Computed values

B2H6 adsorbed on Ru(0001), with a quarter layer of O in hcp hollows (2×2), coverage 0.99 per nm², intact by vdW-DF2 (remark: at best metastable, as a reacted form is lower in r2SCAN+rVV10) → shortest bond length between an H atom of the adsorbate and an Ru atom of the surface 1.99 Å
SiH3(NiPr2) on the bare RuAl(110) surface, intact molecule, surface coverage 1.00 nm^-2 by r2SCAN+rVV10 (remark: at best metastable, as a reacted form is lower in r2SCAN+rVV10) → shortest bond length between an H atom of the adsorbate and an Ru atom of the surface 2.03 Å, largest change in C-H bond length on adsorption 0.052 Å, largest change in Si-N bond length on adsorption 0.020 Å, largest change in C-N bond length on adsorption -0.017 Å